First-principles data

According to hybrid DFT (HSE06), Mg1 Se4 Te2 Zn5 [P31m] has a theoretical electronic band gap of 2.30 eV.
According to DFT (r2SCAN), Cd1 Pb1 S1 Se1 [P3m1] has a theoretical electronic band gap of 1.69 eV.
According to hybrid DFT (HSE06), CaIr2SiGe [I4mm] (+2% biaxial strain in the (100) plane, other dimensions held) has a theoretical electronic band gap of 0.00 eV.
At the DFT (r2SCAN) level, C2 Cd1 Ni1 O6 [R3̄] ((0001)-plane biaxial strain: +1%) shows a theoretical electronic band gap of 2.98 eV.